Computed values

r²SCAN+D3(BJ)-ATM run on monoclinic Ta3AgAu (space group #8) finished: volume = 17.4 Å³/atom
r²SCAN+rVV10 run on orthorhombic CdSnSSe (space group #25) finished: volume = 24.0 Å³/atom
HISS run on Fe3Se (space group Cmcm) finished: volume = 15.9 Å³/atom
vdW-DF-cx run on rhombohedral Zr2AuIn3 (space group #166) finished: volume = 21.0 Å³/atom
r²SCAN+D3(BJ) run on monoclinic CH7P7O4 (space group #7), +2% (100) biaxial strain finished: volume = 14.8 Å³/atom
DFT (PBEsol) run on Si6S5 (space group C2/m) finished: volume = 20.2 Å³/atom
optPBE-vdW run on rhombohedral Ni2AgSn4 (space group #166) finished: volume = 20.9 Å³/atom
HSE06 hybrid DFT run on rhombohedral In6GaSb7 (space group #146) finished: volume = 34.1 Å³/atom